Calculations on a (1 1 0)-oriented zinc-blende gallium antimonide surface in F-43m (d_slab = 6.6 Å) with HSE06 yield a valence band maximum below the vacuum level of 5.0 eV. As measured, it has an ionisation energy of 4.76 eV (single crystal, (110) face, photoelectric threshold).